hydrogenated amorphous silicon carbide (SiC:H) with 42% H (modelled as Si40C44H60), reaction Si-Si + H2O → Si-OH + H-Si of one molecule with one Si-Si bond, at one 2.49 Å bond picked for a low product, with the attacked Si bonded to 1 H, 2 C and 1 Si, and the leaving Si to 3 C and 1 Si at angles of 98°, 107° and 135° to the bond by r2SCAN+rVV10 (remark: this method missed its lab check on reaction energies; the glass is a bond-switching model) -> free energy change of the reaction at 25 °C with every gaseous species at 1 bar -1.08 eV, free energy change of the reaction at 400 °C with every gaseous species at 1 bar -0.45 eV, free energy change of the reaction at 900 °C with every gaseous species at 1 bar 0.35 eV
a-AlN, reaction Al-N + H2 → Al-H + H-N of one molecule with one Al-N bond, one site selected for a low-lying product, d(Al–N) = 1.79 Å, ∠Al–N–Al = 107° and 136° involving this bond, attacked Al with 4 N neighbors, leaving N with 3 Al by r2SCAN+rVV10 (remark: this method missed its lab check on reaction energies; a learned potential made the glass; other bonds change too; the search is unsure in glasses with a metal; the attacked bond doesn't fully break) -> free energy change of the reaction at 25 °C with every gaseous species at 1 bar -0.38 eV, free energy change of the reaction at 400 °C with every gaseous species at 1 bar 0.14 eV, free energy change of the reaction at 900 °C with every gaseous species at 1 bar 0.84 eV
organosilicate glass (SiCOH) with one methyl group to three Si (modelled as Si30C10O55H30), reaction Si-O + HCl → Si-Cl + H-O of one molecule with one Si-O bond, at one 1.62 Å bond picked for a low transition state, with the attacked Si bonded to 4 O, and the leaving O to 2 Si at an angle of 122° to the bond by r2SCAN+rVV10 (remark: this method missed its lab check on reaction energies; the glass is a bond-switching model) -> free energy change of the reaction at 25 °C with every gaseous species at 1 bar 0.76 eV, free energy change of the reaction at 400 °C with every gaseous species at 1 bar 1.30 eV, free energy change of the reaction at 900 °C with every gaseous species at 1 bar 1.98 eV
amorphous ZrO2, reaction Zr-O + NH3 → Zr-NH2 + H-O of one molecule with one Zr-O bond, at one 2.04 Å bond picked as typical, with the attacked Zr bonded to 6 O, and the leaving O to 3 Zr at angles of 106° and 142° to the bond by r2SCAN+rVV10 (remark: this method missed its lab check on reaction energies; a learned potential made the glass; other bonds change too; the search is unsure in glasses with a metal; the molecule splits at another bond first; the attacked bond doesn't fully break) -> free energy change of the reaction at 25 °C with every gaseous species at 1 bar 2.37 eV, free energy change of the reaction at 400 °C with every gaseous species at 1 bar 3.02 eV, free energy change of the reaction at 900 °C with every gaseous species at 1 bar 3.84 eV
F-doped silicon oxide (SiOF) with 7 at.% F (amorphous Si36F8O68 model), reaction Si-F + NH3 → Si-NH2 + HF of one molecule with one Si-F bond, at one 1.58 Å bond picked for a low transition state, with the attacked Si bonded to F at 1.58, O at 1.60, O at 1.61 and O at 1.62 Å, and the leaving F to Si at 1.58 Å, the 1st of 2 such by r2SCAN+rVV10 (remark: this method missed its lab check on reaction energies; the glass is a bond-switching model) -> Gibbs free energy of reaction at 25 °C with the byproduct released to the gas phase and each gas at 1 bar 0.69 eV, Gibbs free energy of reaction at 400 °C with the byproduct released to the gas phase and each gas at 1 bar 0.69 eV, Gibbs free energy of reaction at 900 °C with the byproduct released to the gas phase and each gas at 1 bar 0.66 eV
a-TiO2, reaction Ti-O + NH3 → Ti-NH2 + H-O of one molecule with one Ti-O bond, for one 1.78 Å Ti–O bond chosen for its low-energy transition state, attacked Ti coordinated by 5 O, leaving O by 2 Ti, Ti–O–Ti angle 131° by r2SCAN+rVV10 (remark: this method missed its lab check on reaction energies; a learned potential made the glass; other bonds change too; the search is unsure in glasses with a metal; the attacked bond doesn't fully break) -> free energy change of the reaction at 25 °C with every gaseous species at 1 bar 0.40 eV, free energy change of the reaction at 400 °C with every gaseous species at 1 bar 1.05 eV, free energy change of the reaction at 900 °C with every gaseous species at 1 bar 1.88 eV
a-Zr2Al2O7, reaction Al-O + HF → Al-F + H-O of one molecule with one Al-O bond, scission of one typical 1.85 Å bond, first shell of attacked Al: 6 O, of departing O: 2 Al + 1 Zr, O-centered angles involving this bond 111° and 114° by r2SCAN+rVV10 (remark: this method missed its lab check on reaction energies; a learned potential made the glass; other bonds change too; the search is unsure in glasses with a metal; the molecule falls apart with no barrier; the attacked bond doesn't fully break) -> free energy change of the reaction at 25 °C with every gaseous species at 1 bar -0.01 eV, free energy change of the reaction at 400 °C with every gaseous species at 1 bar 0.60 eV, free energy change of the reaction at 900 °C with every gaseous species at 1 bar 1.39 eV
a-SiCN:H (39 at.% H, Si36N22C28H54), reaction Si-N + H2S → Si-SH + H-N of one molecule with one Si-N bond, single representative site, Si-N length 1.73 Å, attacked Si coordination 2 N + 2 C, leaving N coordination 1 H + 2 Si, angles at N of 121 and 123 deg to the bond by r2SCAN+rVV10 (remark: this method missed its lab check on reaction energies; the glass is a bond-switching model; the attacked bond doesn't fully break) -> free energy change of the reaction at 25 °C with every gaseous species at 1 bar 1.52 eV, free energy change of the reaction at 400 °C with every gaseous species at 1 bar 2.17 eV, free energy change of the reaction at 900 °C with every gaseous species at 1 bar 2.99 eV